First-principles data

With mBJ, we obtain for CsKMg2Sb2 (space group #99) a hole mass (harmonic mean over directions) of 0.612 m_e.
Calculations on AlGaMgSSe2Te (space group #1) with PBEsol (remark: doubtful) yield a hole mass (harmonic mean over directions) of 1.036 m_e.
With r2SCAN+rVV10, we obtain for Ge4S3SeSn4Te4 (space group #8) a hole mass (harmonic mean over directions) of 0.261 m_e and an energy of mixing from SnGeSTe and SnGeSeTe in the Pm structure of 3.129 meV/atom.
With r2SCAN+D3(BJ), we obtain for BIn2P3 (space group #119) a hole mass (harmonic mean over directions) of 0.194 m_e.
Calculations on HKSn (space group #11) with PBEsol (remark: doubtful) yield a hole mass (harmonic mean over directions) of 0.393 m_e.
Calculations on In2S5 (space group #12) with rev-vdW-DF2 (remark: doubtful) yield a hole mass (harmonic mean over directions) of 1.255 m_e.
With rVV10, we obtain for a 2D slab of BrF6HgP (space group #1) (layer count 1) a hole mass (harmonic mean over directions) of 4.617 m_e.
With PBEsol, we obtain for Bi2ClS3ScSe (space group #8) a hole mass (harmonic mean over directions) of 0.628 m_e and an energy of mixing from ScBi2S4Cl and ScBi2Se4Cl in the C2/m structure of -1.001 meV/atom.